r2SCAN+rVV10 predicts that hexagonal cadmium(II) telluride (CdTe) (P6$_4$22, no. 181) has a crystallographic density D$_x$ of 6.47 g/cm3, a signed distance to the hull of all other phases (positive above) of 72 meV atom⁻¹ and a cohesion energy of 2.36 eV/atom. In experiments on CdTe (ZnS type, F-43m), the cohesive energy is 99 kcal/mol (atomization enthalpy at 298 K, thermochemical cycle). In experiments on CdTe (sphalerite, F-43m), the density is 5.8569 g/cm³ (298 K, X-ray density).
r2SCAN predicts that ScTi2Ru3 (P4/mmm) has a calculated band-gap energy of 0.0 eV.
r2SCAN+U predicts that LiCuO2 (I41/amd) has a bulk modulus B of 95 GPa.
HSE06 predicts that RaNiO3 (Imma) has a volume of 16 Å^3/atom.
Boltzmann equation in r2SCAN+U+rVV10 gives LiMoF4 (P21/c) (temperature: 300) an average phonon linewidth-to-frequency ratio at 300 K from the Boltzmann transport equation with r2SCAN+U of 7.33 % and an off-diagonal share of the phonon thermal conductivity at 300 K in an r2SCAN+U BTE calculation of 15.49 %.
r2SCAN predicts that tetragonal Ni$_8$FeMn (P4/m, no. 83) has a magnetization M of 1.2 Bohr magnetons per atom.
r2SCAN predicts that tetragonal SmAgBi2 (P4/nmm) has a r2SCAN square-wire resistivity ρ (w = 8 nm, T = 300 K) of 41.9 μΩ·cm.
r2SCAN+U predicts that Cu2MgTiO4 (P2/m) has a volume of 11 Å^3/atom.